With MS-B86bl, we obtain for monoclinic Hf2 In3 Ti4 (C2/m) an electronic density of states near the Fermi level (within about 0.4 eV) of 0.941 states/eV per atom.
With HSE06 hybrid DFT, we obtain for monoclinic Ag4 Ga1 Sn1 (C2/m) an electronic density of states near the Fermi level (within about 0.4 eV) of 0.260 states/eV per atom.